First-principles data

| crystal | case | method | remark | result |
|---|---|---|---|---|
| unsupported (010) nanosheet comprising 6 cationic layers of m-ZrO2 (P21/c) | H2O coverage of 4 per 27 Å² on each side | r2SCAN+rVV10 | not checked against measurements | change from the bulk in the spacing between cation layers 1 and 2 (counted from the surface, mean of both faces) 0.4 %; change from the bulk in the spacing between cation layers 2 and 3 (counted from the surface, mean of both faces) 0.1 %; change from the bulk in the spacing between cation layers 3 and 4 (counted from the surface, mean of both faces) 0.0 % |
| freestanding HfO2 membrane with (100) faces and 6 cation layers, derived from the antipolar orthorhombic Pbca polymorph | orientation given for a 10.0 × 5.2 × 5.0 Å bulk cell, each surface carrying 1 adsorbed HCl per 26 Å² | r2SCAN+rVV10 | not checked against measurements | change from the bulk in the spacing between cation layers 1 and 2 (counted from the surface, mean of both faces) -0.4 %; change from the bulk in the spacing between cation layers 2 and 3 (counted from the surface, mean of both faces) 0.0 %; change from the bulk in the spacing between cation layers 3 and 4 (counted from the surface, mean of both faces) -0.1 % |
| unsupported (001) nanosheet comprising 5 cationic layers of m-Hf0.5Zr0.5O2 (P21/c) | plane-by-plane Hf/Zr ordering, uncovered surfaces | r2SCAN+rVV10 | this method missed its lab check | change from the bulk in the spacing between cation layers 1 and 2 (counted from the face with the higher vacuum level) 1.8 %; change from the bulk in the spacing between cation layers 2 and 3 (counted from the face with the higher vacuum level) 1.6 %; change from the bulk in the spacing between cation layers 3 and 4 (counted from the face with the higher vacuum level) 1.5 %; change from the bulk in the spacing between cation layers 4 and 5 (counted from the face with the higher vacuum level) 1.7 % |